DFT results

Task: estimate the transition-state theory on r²SCAN+rVV10 result for the reaction Al-O + HF → Al-F + H-O of one molecule with one Al-O bond in amorphous Al2O3 (at one 1.85 Å bond picked for a low transition state, with the attacked Al bonded to 5 O, and the leaving O to 3 Al at angles of 92° and 145° to the bond) (remark: not checked against measurements; a learned potential made the glass; the search is unsure in glasses with a metal; the attacked bond doesn't fully break; no tunnelling or back reaction).
Answer: log10 of the reaction rate constant k in s⁻¹ at 400 °C, starting from the molecular precursor state beside the bond 12.2, log10 of the reaction rate per bond in s⁻¹ at 400 °C, in equilibrium with the gas at 1 bar 8.8, log10 of the reaction rate constant k in s⁻¹ at 900 °C, starting from the molecular precursor state beside the bond 12.3 and log10 of the reaction rate per bond in s⁻¹ at 900 °C, in equilibrium with the gas at 1 bar 7.3

Task: estimate the r²SCAN+rVV10 + harmonic transition-state theory on rescaled rev-vdW-DF2 geometries and vibrations result for outward diffusion of C at the Al/Sc-terminated Al3Sc(111) surface (1.1 C atoms/nm², from its most stable site up to 2.15 Å deep to that on the surface) (remark: not checked against measurements).
Answer: log₁₀[k(200 °C)/s⁻¹] -0.5, log₁₀[k(300 °C)/s⁻¹] 1.9 and log₁₀[k(400 °C)/s⁻¹] 3.6

Q: What does r²SCAN+rVV10 + harmonic transition-state theory on rescaled rev-vdW-DF2 geometries and vibrations give for F diffusion into the Si-terminated C54-TiSi2(111) surface (axes a < b < c, 1.5 F atoms/nm², from its most stable site on the surface to that up to 2.15 Å deep) (remark: not checked against measurements; the clean surface is partly reconstructed)?
A: The log₁₀[k(200 °C)/s⁻¹] is -21.7, the log₁₀[k(300 °C)/s⁻¹] is -15.8 and the log₁₀[k(400 °C)/s⁻¹] is -11.7.

Q: What does r²SCAN+rVV10 + harmonic transition-state theory on rescaled rev-vdW-DF2 geometries and vibrations give for inward diffusion of O at the Si-terminated MnP-type RhSi(011) surface (axes b < a < c, 1.3 O atoms/nm², from its most stable site on the surface to that up to 2.15 Å deep) (remark: not checked against measurements)?
A: The log₁₀[k(200 °C)/s⁻¹] is -17.3, the log₁₀[k(300 °C)/s⁻¹] is -12.1 and the log₁₀[k(400 °C)/s⁻¹] is -8.4.

Task: estimate the BEEF-vdW + harmonic transition-state theory on rescaled rev-vdW-DF2 geometries and vibrations result for carbon ingress at the (110) face of tungsten (C areal density 1.8 nm⁻², from the energetically preferred site in the top 2.15 Å to that 2.15–4.3 Å below the surface).
Answer: log₁₀[k(200 °C)/s⁻¹] -13.4, log₁₀[k(300 °C)/s⁻¹] -8.7 and log₁₀[k(400 °C)/s⁻¹] -5.5

Q: What does r²SCAN+rVV10 + harmonic transition-state theory on rescaled rev-vdW-DF2 geometries and vibrations give for O out-diffusion at the Ru(0001) surface (O coverage 5.2 atoms/nm² (3 per cell), most weakly bound atom moving from its most stable subsurface site (depth ≤ 2.15 Å) to its most stable surface site, the rest staying adsorbed) (remark: not checked against measurements)?
A: The log₁₀[k(200 °C)/s⁻¹] is 4.8, the log₁₀[k(300 °C)/s⁻¹] is 6.3 and the log₁₀[k(400 °C)/s⁻¹] is 7.3.

Task: estimate the transition-state theory on CCSD(T)//PBE0-D3(BJ) with Lindemann falloff result for the gas-phase reaction CH3C(CH2)OH → CH2CCH2 + H2O (remark: the same calculation in ωB97M-V missed its lab check on main-group rates).
Answer: lg(k/s⁻¹) at 300 °C in 100 Pa of N2 -17.1

Task: estimate the transition-state theory on ωB97M(2)//PBE0-D3(BJ) with Lindemann falloff result for the gas-phase reaction Pt(MeCp)(CH3)3 → Pt(CH3)2 + cyclo[C(CH3)CH(CH3)CHCHCH] (remark: the same calculation in ωB97M-V missed its lab check on main-group rates).
Answer: lg(k/s⁻¹) at 300 °C in 100 Pa of N2 -4.6

Q: What does transition-state theory on r²SCAN-D4//PBE0-D3(BJ) with Lindemann falloff give for the gas-phase reaction cyclo[C(CH3)CH2CH2CH2CH2CH] → cyclo[C(CH3)CHCH2CH2CHCH] + H2 (remark: the same calculation in ωB97M-V missed its lab check on main-group rates)?
A: The lg(k/s⁻¹) at 300 °C in 100 Pa of N2 is -8.5.

Task: estimate the BEEF-vdW + harmonic transition-state theory on rescaled rev-vdW-DF2 geometries and vibrations result for H in-diffusion at Si-terminated TaSi2(10-12) (θ_H = 1.0 atoms/nm², lowest surface minimum → lowest subsurface minimum ≤ 2.15 Å deep, tunneling excluded) (remark: not checked against measurements).
Answer: log₁₀[k(200 °C)/s⁻¹] 2.3, log₁₀[k(300 °C)/s⁻¹] 4.2 and log₁₀[k(400 °C)/s⁻¹] 5.6

Task: estimate the r²SCAN+rVV10 + harmonic transition-state theory on rescaled rev-vdW-DF2 geometries and vibrations result for nitrogen ingress at the (100) face of rhodium (N areal density 1.7 nm⁻², from the energetically preferred site in the top 2.15 Å to that 2.15–4.3 Å below the surface).
Answer: log₁₀[k(200 °C)/s⁻¹] -8.9, log₁₀[k(300 °C)/s⁻¹] -5.1 and log₁₀[k(400 °C)/s⁻¹] -2.4

Q: What does r²SCAN+rVV10 + harmonic transition-state theory on rescaled rev-vdW-DF2 geometries and vibrations give for outward diffusion of B at the ferromagnetic Co(0001) surface (2.1 B/nm², most stable site at 2.15–4.3 Å depth → most stable site at depth ≤ 2.15 Å) (remark: not checked against measurements; a lower route may have been missed)?
A: The log₁₀[k(200 °C)/s⁻¹] is -6.4, the log₁₀[k(300 °C)/s⁻¹] is -3.0 and the log₁₀[k(400 °C)/s⁻¹] is -0.6.